First-principles data

Calculations on tellurium-site antimony in Mg$_2$TeCl$_2$ (space group R$\bar{3}$m, No. 166) (x_Sb = 25%) with HSE06+D3(BJ) yield a calculated maximum gap around the Fermi energy of 0.915 eV and a calculated E$_{LUMO}$ − E$_{HOMO}$ of 0.000 eV.
Calculations on Cl substituting for F (site 1 of 3) in NiBF5 (space group C2/c) (1 in 20) with HSE06 (remark: not the ground state) yield a calculated maximum gap around the Fermi energy of 4.841 eV, a calculated E$_{LUMO}$ − E$_{HOMO}$ of 4.841 eV, a total magnetization of the cell of 8 Bohr magnetons and a maximum spin magnetic moment on a single atom of 1.804 Bohr magnetons.